DFT results

Fe3Cu5 [P2/m], at 4 GPa by HSE06 (remark: doubtful: the run may have ended in a false, metastable or unconverged electronic or spin state) -> density of states within about 0.4 eV of the Fermi level 0.316 states/eV per atom, largest spin moment on one atom 3.331 μB
orthorhombic Lu2NO [Imma] by r2SCAN -> density of states within about 0.4 eV of the Fermi level 0.216 states/eV per atom, energy relative to the R-3m order 15.73 meV/atom